Computed values

Crystal & Space group & Functional & Remark & me* [m0] \\
\hline
tetragonal LaAgOSe & P4/nmm & vdW-DF2 & - & 0.24 \\
Zn5STe4 & I-4m2 & PBEsol & - & 0.10 \\
triclinic InGa5P4As2 & P1 & HSE06 & - & 0.11 \\
As2OSe2 & C2/m & AK13 & doubtful & 0.39 \\
orthorhombic KNa2H2F & Amm2 & PBEsol & - & 0.71 \\
tetragonal CsSr2F5 & I4/mmm & r2SCAN & - & 0.54 \\
monoclinic Li2LaBiSe4 & P2/m & PBEsol & - & 0.34 \\
monoclinic Rb2HSeI & P21/m & LDA & - & 0.32 \\